rev-vdW-DF2 predicts that the reaction H2* + O* → OH* + H* on Ru(0001) precovered with 7.9 O per nm² (1.02 nm² cell) has a H-H distance in the transition state (breaking bond) of 0.97 Å, a H-O distance in the transition state (forming bond) of 1.38 Å, a magnitude of the transition state's imaginary frequency (rigid slab) of 1190 cm-1, a net Bader charge on the adsorbate in the transition state of -0.70 e and a zero-point correction to the forward barrier of -0.06 eV. rev-vdW-DF2 gives H2(ads) + Br(ads) → HBr(ads) + H(ads) on Si-terminated TaSi2(10-12) (remark: a lower path, on which other bonds change too, may exist) a H-H distance in the transition state (breaking bond) of 1.72 Å, a H-Br distance in the transition state (forming bond) of 1.48 Å, a magnitude of the transition state's imaginary frequency (rigid slab) of 200 cm-1, a net Bader charge on the adsorbate in the transition state of -0.66 e and a zero-point correction to the forward barrier of 0.04 eV.